r2SCAN+rVV10 gives a neutral Cu vacancy in Cs5Cu2In2ReSe10 [C2/c] (Cu-rich) an energy of formation of 1.19 eV.
r2SCAN+U gives neutral v_O in AlAs2FeO8 [C2] (O-rich) an energy of formation of 2.89 eV.
r2SCAN+rVV10 predicts that neutral v_S in CaMgMo6S8 [P1] (S-rich) has an energy of formation of 3.75 eV.
GGA-PBEsol gives neutral v_O in Ca2NbO6Tl [P21/c] (O-rich) an energy of formation of 2.52 eV.
r²SCAN predicts that neutral v_O in Ag3CdO4 [P-43n] (O-rich) has an energy of formation of 0.96 eV.
r²SCAN predicts that neutral v_Se in bismuth oxyselenide [I4/mmm] (Se-rich) has an energy of formation of 1.82 eV.
r²SCAN gives neutral v_Tl in LaO8TlW2 [I-4] (Tl-rich) an energy of formation of 2.23 eV.
r²SCAN predicts that neutral v_Li in AlFeIr3Li [P3m1] (Li-rich) has an energy of formation of 2.12 eV.
r2SCAN+rVV10 predicts that neutral v_Te in BaCaKTe4Y [P2/m] (Te-rich) has an energy of formation of 4.36 eV.
r2SCAN+U gives a neutral O vacancy in Zn2Ni3O8 [C2/m] (O-rich) an energy of formation of 1.24 eV.
r2SCAN+U gives neutral v_Mo in MoO4Ta [Cmmm] (Mo-rich) an energy of formation of 3.56 eV.
r²SCAN gives neutral v_Ca in Ca2HgRh2 [Immm] (Ca-rich) an energy of formation of 3.29 eV.
r2SCAN+U gives neutral v_Zn in Ba4La8O20SnZn3 [P2] (Zn-rich) an energy of formation of 1.82 eV.
r²SCAN gives neutral v_N in Mn4MoN5 [P63/mmc] (N-rich) an energy of formation of 0.80 eV.
r²SCAN predicts that neutral v_Ga in BGaMo [Cmcm] (Ga-rich) has an energy of formation of 0.56 eV.
r²SCAN predicts that a neutral Nb vacancy in Nb7Ru6B8 [P6/m] (Nb-rich) has an energy of formation of 3.43 eV.
r2SCAN+rVV10 predicts that neutral v_Se in As2Cd2Se2Sr3 [R-3m] (Se-rich) has an energy of formation of 5.19 eV.
r²SCAN predicts that neutral v_O in BeIn2O6Si [C2] (O-rich) has an energy of formation of 4.37 eV.
r2SCAN+rVV10 gives neutral v_Te in Mg2Sb2Sr2Te [R-3m] (Te-rich) an energy of formation of 4.65 eV.
r²SCAN gives neutral v_Al in Al2C5Ti6 [R-3m] (Al-rich) an energy of formation of 1.82 eV.
r2SCAN+rVV10 predicts that neutral v_In in In5LiSe8 [P4332] (In-rich) has an energy of formation of 3.69 eV.
r2SCAN+rVV10 gives neutral v_O in Li2C5O5·2H2O [C2/c] (O-rich) an energy of formation of 3.93 eV.
r²SCAN predicts that a neutral Mn vacancy in MnFe2NiAl4 [R-3m] (Mn-rich) has an energy of formation of 0.58 eV.
r²SCAN gives neutral v_Zn in Ag2Zn2Zr3 [I4/mmm] (Zn-rich) an energy of formation of 1.68 eV.
r2SCAN+U gives a neutral O vacancy in NaMn5Al4Si5O20(AsO4) [I-4c2] (O-rich) an energy of formation of 2.89 eV.
r²SCAN gives neutral v_O in indium gallium zinc oxide [R3m] (O-rich) an energy of formation of 4.51 eV.
r²SCAN gives neutral v_Zn in PtTa4Zn2 [P6222] (Zn-rich) an energy of formation of 2.36 eV.
r²SCAN gives a neutral Cu vacancy in CaY3CuAu3GaSi3 [P63/mmc] (Cu-rich) an energy of formation of 1.77 eV.
r²SCAN predicts that neutral v_N in rocksalt scandium mononitride (N-rich) has an energy of formation of 3.27 eV.
r²SCAN predicts that neutral v_Mg in Al3Be2Li3Mg2S10 [I-42d] (Mg-rich) has an energy of formation of 6.29 eV.
r2SCAN+rVV10 predicts that neutral v_S in As4CdIn4S [R3m] (S-rich) has an energy of formation of 2.83 eV.
r²SCAN gives neutral v_Nb in MgNb2O4 [Cc] (Nb-rich) an energy of formation of 2.75 eV.